Calculated properties

formula; symmetry; case; theory; result
monoclinic C3 Cr2 Ta2; C2/m; (001) facet, 9.7 Å thick film; LDA; "D(E) averaged from about 0.2 eV below to about 0.2 eV above EF 0.592 states/eV per atom; spin polarisation in the vicinity of the Fermi level -16.02 %; highest spin moment of any atom 0.827 μ_B"
CaMgBi; -; (100) film, about 9 Å thick (on the ordered crystal's own axes); PBEsol; "a-axis lattice constant 4.503 Å; b-axis lattice constant 16.31 Å; mean distance to the closest neighbouring atom 3.128 Å; z_max − z_min of the atomic positions 7.020 Å"
rhombohedral Al2 Ga1 Pt4 Y1; R-3m; Pb at the Ga position, 1 in every 4 substituted; SCAN+rVV10; D(E) averaged from about 0.4 eV below to about 0.4 eV above EF 0.247 states/eV per atom
tetragonal Cd1 Hg1 S2; P-4m2; -; PET-OMat-S (machine-learned potential); average volume per atom 26.6 Å³ per atom